First-principles data

[HSE06] β-silicon nitride, B substituting for N (BN), threefold-axis N (2c) replaced by B, charge-neutral, relaxed away from the ideal substitutional position: closest B···N contact distance among N atoms adjacent to B or to its site before relaxation = 1.77 Å, radial force constant for the shortest B–N contact (counting N atoms neighbouring B or its unrelaxed site) = 1.6 eV/Å², B–Si distance for the 3 nearest Si atoms among the neighbors of B and of its initial site = 1.93 Å, B–Si bond-stretching force constant k (3 closest Si among the neighbours of B and of its original site) = 13.8 eV/Å²